When MgAgAu2 (I4/mmm) is calculated with r2SCAN, the Re(ε) at 633 nm is -15 and the imaginary permittivity ε″ at 633 nm is 9.4.
When ZnPd2PtO6 (Cmmm) is calculated with r2SCAN, the Re(ε) at 633 nm is 9.7 and the imaginary permittivity ε″ at 633 nm is 17.
When ScMg2HfPd4 (R-3m) is calculated with r2SCAN, the Re(ε) at 633 nm is -3.0 and the imaginary permittivity ε″ at 633 nm is 5.5.
When NiZnGa4 (I4/mcm) is calculated with r2SCAN, the Re(ε) at 633 nm is -7.5 and the imaginary permittivity ε″ at 633 nm is 33.
When Ni4Au2Sn7 (C2/m) is calculated with r2SCAN, the Re(ε) at 633 nm is -2.8 and the imaginary permittivity ε″ at 633 nm is 25.
When RuPt5 (P4/mmm) is calculated with r2SCAN, the Re(ε) at 633 nm is -26 and the imaginary permittivity ε″ at 633 nm is 25.
When V2FeGa (F-43m) is calculated with r2SCAN, the Re(ε) at 633 nm is 6.9 and the imaginary permittivity ε″ at 633 nm is 28.
When Hf2CBi2 (R-3m) is calculated with r²SCAN+rVV10, the Re(ε) at 633 nm is -3.7 and the imaginary permittivity ε″ at 633 nm is 21.
When Sc4PdGa2Al (R-3m) is calculated with r2SCAN, the Re(ε) at 633 nm is 1.7 and the imaginary permittivity ε″ at 633 nm is 18.
When Sc4C (P-3m1) is calculated with r2SCAN, the Re(ε) at 633 nm is 6.2 and the imaginary permittivity ε″ at 633 nm is 14.
We ran r2SCAN on CaY3Fe (Pm-3m) and found that its Re(ε) at 633 nm is -5.1 and its imaginary permittivity ε″ at 633 nm is 18.
We ran r2SCAN on BaPd2GaSb (P4/nmm) and found that its Re(ε) at 633 nm is -6.8 and its imaginary permittivity ε″ at 633 nm is 9.2.
We ran r²SCAN+rVV10 on SrInSnBi (Pmmm) and found that its Re(ε) at 633 nm is -20 and its imaginary permittivity ε″ at 633 nm is 21.
We ran r2SCAN on CaNbRu2 (P4/mmm) and found that its Re(ε) at 633 nm is 7.5 and its imaginary permittivity ε″ at 633 nm is 23.
We ran r2SCAN on La2ScNiRh2Sn3 (Amm2) and found that its Re(ε) at 633 nm is 3.5 and its imaginary permittivity ε″ at 633 nm is 23.
We ran r²SCAN+rVV10 on CaInBi (Pnma) and found that its Re(ε) at 633 nm is 4.2 and its imaginary permittivity ε″ at 633 nm is 24.
We ran r2SCAN on Sc3Pd2CuIn3 (P-62m) and found that its Re(ε) at 633 nm is -3.5 and its imaginary permittivity ε″ at 633 nm is 24.
When La4Ag2Au3 (C2/m) is calculated with r2SCAN, the Re(ε) at 633 nm is -9.5 and the imaginary permittivity ε″ at 633 nm is 14.
When YMg6Cu6 (Immm) is calculated with r2SCAN, the Re(ε) at 633 nm is -14 and the imaginary permittivity ε″ at 633 nm is 8.6.
We ran r2SCAN on V2CrNiIr2Al2 (P-4m2) and found that its Re(ε) at 633 nm is 13 and its imaginary permittivity ε″ at 633 nm is 22.
We ran r2SCAN on La3Ru2Si4 (C2/m) and found that its Re(ε) at 633 nm is 2.5 and its imaginary permittivity ε″ at 633 nm is 15.
When Ba3LaAl8 (R3m) is calculated with r2SCAN, the Re(ε) at 633 nm is -6.2 and the imaginary permittivity ε″ at 633 nm is 19.
When ZrMn2Ge2 (I4/mmm) is calculated with r2SCAN, the Re(ε) at 633 nm is 2.4 and the imaginary permittivity ε″ at 633 nm is 19.
When ScHf2Pd3 (P4/mmm) is calculated with r2SCAN, the Re(ε) at 633 nm is -6.7 and the imaginary permittivity ε″ at 633 nm is 7.3.